{"compound": "silicon aluminum boron yttrium oxynitride glass (Al/(Si+Al+B+Y) = 0.22, B/(Si+Al+B+Y) = 0.1, Y/(Si+Al+B+Y) = 0.05, N/(N+O) = 0.63)", "method": "r²SCAN with HSE06's shift", "remark": "a learned potential made the glass", "theoretical Tauc gap [eV]": 4.62, "refractive index at 633 nm": 1.885}